Computed values

thermal (plasma-free) ALD of Ru on Ru(10-15), Ru(Me-amd)2(CO)2 + CH3OH chemistry (doses: 10 Pa for 2 s then 100 Pa for 10 s, with 5 s purges, Me-amd: N,N'-dimethylacetamidinate) was studied in a mean-field microkinetic model on RPBE//rev-vdW-DF2 (worse than guessing on published processes) (remark: this model missed its lab check; every site acts as a step edge in the model; the precursor already loosens a ligand as it lands; the model has no sink for the precursor's carbon, so any that stays limits growth; no growth of Ru, with solid C favoured; that may be false, as this functional puts deposition too far uphill; not yet steady), where its net areal density of Ru atoms added per cycle at 100 °C equals 0.068 atoms/nm².